First-principles data

[r2SCAN on r2SCAN+rVV10 geometries] substitutional Zr_Hf defect at the (100) 180° domain wall of Pca2_1 Hf0.5Zr0.5O2, with the tetragonal pattern kept and the polar layers in register, cations ordered in planes that alternate along c, charge 0, defect at (0, 0, 0) of the non-polar parent's cell, one defect per 51 Å² of wall, wall moving with oxygen staying in its cation tetrahedron (remark: not checked against measurements; the fixed cell favours places midway through a step; depends on the cell's width): easier-direction activation barrier for a domain-wall step across the defect = 0.236 eV, E_a for the wall step through the defect, harder direction = 0.237 eV, ΔE_barrier for the DW to pass the defect, overall, easier direction = 0.299 eV, highest overall energy barrier for domain-wall motion past the defect in the harder direction = 0.302 eV
[ωB97M-V//ωB97X-D3(BJ)] dissociative attachment of a free electron to ScBr2(NH2) (gas phase, products ScBr(NH2)⁻ and Br) (remark: not checked against measurements): thermochemical onset at 0 K = 3.53 eV
[r²SCAN] a Si dangling bond (backed by two N and one O) with P in place of the Si near the interface of SiO2 on Si3N4, 0.7 Å into the amorphous Si3N4 from interface 2 (remark: one site in one model; shallow levels aren't counted): thermodynamically stable charge state with E_F at the valence band maximum of amorphous Si3N4 = 0.00 e, defect charge state with the Fermi level at the conduction band edge of amorphous Si3N4 = -2 e
[r2SCAN+rVV10] Sb6 cluster adsorbed on graphene, lowest form found, unreacted with the surface (remark: this method missed its lab check): energy gain per atom on clustering of isolated adatoms (positive if clustering is favorable) = 2.16 eV, binding energy of one atom to the rest of the adsorbed cluster, relative to an isolated adatom (positive if bound) = 2.66 eV, average binding energy per atom of the supported cluster, free-atom reference (positive = bound) = 2.33 eV, fragmentation energy, N → 4 + 2 atoms, both fragments adsorbed = 1.27 eV, fragmentation energy, N → 3 + 3 atoms, both fragments adsorbed = 2.64 eV
[r²SCAN] β-silicon carbide, substitutional vanadium impurity at the carbon site: shortest V–C bond length, q = 0 = 2.17 Å, distance of the V atom from the lattice site, charge 0 = 1.31 Å
[r²SCAN] melt-quenched amorphous InGaZnO4 (quench rate 3 K/ps), O atom (bonded to 1 In, 2 Ga and 1 Zn; 3.74 Å from the defect) at an O vacancy holding one H (charge -1; as H on metal; the missing O was bonded to 3 In; nearest metals In at 1.6 Å, In at 2.1 Å, In at 2.2 Å, Ga at 2.9 Å and Ga at 3.5 Å) (remark: such values missed their lab check; a learned potential made the glass; metals trap two of the electrons, and in HSE06 such forms are almost never as stable as charge +1): nuclear quadrupole coupling constant C_Q of ¹⁷O = -2.16 MHz, asymmetry parameter η of the electric field gradient tensor = 0.47
[HSE06 + transition-state theory with a kT/h prefactor] V_O near the a-HfO2/a-In2O3 interface, 0.6 Å into the amorphous In2O3 from interface 1, total charge +1, reaction: H in the O vacancy → the vacancy + H on a nearby anion (remark: one path at one site in one model; an end point may not be fully relaxed; the products have a lower arrangement; not checked against measurements): log10 k_r (s⁻¹, ZPE-corrected, T = 125 °C) = -1.1, log10 k_r (s⁻¹, ZPE-corrected, T = 400 °C) = 4.8
[r2SCAN-D4//ωB97X-D3(BJ)] WCl5(C2H4) → WCl4(C2H4) + Cl (gas phase) (remark: not checked against measurements; a ground state's spin is unsure): BDE(0 K) = 2.57 eV
[r2SCAN+rVV10] amorphous Si-O-C network in which 9% of the atoms are C and none are H (model stoichiometry Si42C10O64), one HCl molecule, at one cell's bottleneck, in a ring of 9 Si and 9 O atoms, centred 2.43 Å from the nearest atom of the undisturbed glass, closest contact H to O 2.16 Å, at the transition state (remark: the glass is a bond-switching model; for the intact gas, which may also react with the glass; the top is approximate, as no saddle converged): sum of the net Bader charges of the molecule's atoms = 0.00 e, guest molecule bond length = 1.278 Å, max. glass-atom displacement = 0.35 Å, glass strain energy = 0.31 eV
[LAK on r2SCAN geometries] amorphous Ga2O3, O atom (bonded to 2 Ga; to 3 Ga without the defect; 2.88 Å from the defect) at an O vacancy holding one H (charge -1; as H on metal; the missing O was bonded to 3 Ga; nearest metals Ga at 1.6 Å, Ga at 1.9 Å, Ga at 2.4 Å, Ga at 3.2 Å and Ga at 3.5 Å) (remark: such values missed their lab check; a learned potential made the glass; metals trap two of the electrons, and in HSE06 such forms are almost never as stable as charge +1): nuclear quadrupole coupling constant C_Q of ¹⁷O = 5.38 MHz
[rev-vdW-DF2] otherwise H-covered Si(110), band of the bend of GeH bonded to Ge and two Si (2 modes per cell) at the reacting site after the step SiH4(g) → SiH3* + H* (at two bonded surface atoms (bare Ge and bare Ge)), 1.3 nm² cell (remark: not checked against measurements; the product may have lower forms): surface-normal component of the infrared intensity per cell = 1.2 km/mol
[r2SCAN + Landauer transport] the Σ59 (7-13)[11-2] symmetric tilt grain boundary in fluorite CoSi2 (remark: this method missed its lab check on pure metals' clean boundaries; a lower structure may exist): specific resistance = 2.02 fΩ m², mean probability of electron backscattering at the interface = 61.7 %, area-normalised Landauer conductance, G/A = 0.3056 ×10¹⁵ S/m²
[LAK on r2SCAN geometries] amorphous In-Ga oxide (In:Ga = 1:5), Ga atom (neighbours O at 1.88, 1.90, 1.98, 1.98 and 2.01 Å; nearest metal Ga at 2.88 Å; 4.74 Å from the defect) at an O vacancy holding one H (charge 0; as H on metal; the missing O was bonded to 3 Ga; nearest metals Ga at 1.9 Å, Ga at 1.9 Å, Ga at 2.0 Å, Ga at 3.1 Å and Ga at 3.6 Å) (remark: a learned potential made the glass; this form is never the stable one in HSE06): N_s↑ − N_s↓ in the atom's PAW sphere = 0.002 electrons, p component of the local spin magnetization in the PAW sphere = 0.001 electrons, d-projected spin population within the atomic PAW sphere = 0.000 electrons
[TASK on r2SCAN geometries] Si (Fd-3m) with In on 1.56% of the Si sites (7.7×10²⁰ cm⁻³), periodic array of neutral dopants, at the undoped r2SCAN lattice, no spin-orbit coupling (remark: not checked against measurements): VBM shift upon doping, with host-core alignment = 0.210 eV, Bloch character retained by the valence band edge = 85 %, fraction of the valence band edge state on indium = 8.3 %, CBM energy of the doped crystal relative to the pristine CBM, after alignment at the host cores = 0.055 eV, Bloch character retained by the conduction band edge = 98 %, CBM weight on In = 1.4 %
[rev-vdW-DF2] CH2C(O)CHCO* on Ru(10-11): net atoms-in-molecules (AIM) charge of the adsorbate = -1.29 e, adsorption-induced work function shift Δφ for a surface area of 0.93 nm² per adsorbate = -0.48 eV, highest-frequency harmonic mode of the adsorbate = 3084 1/cm
[HSE06 ΔSCF] Al2O3/SiO2 on Si(001), mean line of the regular Si atoms inside the amorphous SiO2 on the channel's lower face in a stack (remark: one small model of the interface; the frozen core made Si's shifts 12% too large in test molecules; includes this model's interface dipole): Si 2p core-level shift with respect to the mean binding energy in the silicon interior = 3.67 eV